First-principles data

## CsVOBrCl3 (P1)
PET-OMAD-S (machine-learned potential) results
atomic volume: 27.8 Å³/atom

## Y2Ni2Cu (Immm)
r²SCAN results
remark: without LO-TO splitting
highest-frequency Γ mode without LO–TO splitting: 205 cm^-1

## PdPt3S4 (C2/m, No. 12)
HSE results
ΔH_f: -0.19 eV/atom

## Y2SiS (R-3m, No. 166)
HSE results
incompressibility: 73 GPa

## Ta3VC4 (Pm-3m, No. 221)
HSE results
incompressibility: 346 GPa

## TaCu2In (Fm-3m), +2% biaxial strain in the (110) plane
GGA-PBEsol results
remark: without LO-TO splitting
highest-frequency Γ mode without LO–TO splitting: 189 cm^-1

## Al3SbAs2 (I-4m2)
RS-DDH results
calculated E_g: 1.71 eV

## ZrRh2 (Fd-3m, No. 227), in the ZrCo2 lattice
HSE results
calculated E_g: 0.00 eV

## SrClI (P4/nmm, No. 129)
evGW0@r²SCAN results
calculated E_g: 6.41 eV

## YZrF6 (Fm-3m), +0.5% uniaxial strain along [110]
HSE results
atomic volume: 19.7 Å³/atom

## Ba4PN (P2/m, No. 10)
GGA-PBEsol results
ΔH_f: -0.64 eV/atom

## cubic diamond (C), +2.4% [111] uniaxial strain
GGA-PBEsol results
remark: without LO-TO splitting
highest-frequency Γ mode without LO–TO splitting: 1300 cm^-1
experimental value: unstrained C (diamond, Fd-3m): highest zone-centre phonon 1332 cm⁻¹ (single crystal, Raman)